According to r2SCAN+rVV10, CaSc2O4 [Pnma] has a modulus of elasticity in shear of 94 GPa and an E of 236 GPa.